Within GGA-PBE, NiAl3 (R-3m, #166) is found to have a DOS within ~0.4 eV of EF of 0.348 states/eV per atom.